Calculated properties

[MACE-MPA-0 (machine-learned potential)] rhombohedral FeVN2 (No. 166) (remark: doubtful: it relaxed to a cell whose proportions differ from the given one's by over 8%): second-order elastic constant C44 = 67.43 GPa, Voigt-Reuss-Hill Poisson ratio ν_VRH = 0.418, speed of sound (longitudinal, polycrystalline) = 7.071 km s⁻¹, shear sound speed (polycrystalline) = 2.657 km s⁻¹, Θ_D (elastic) = 440.8 K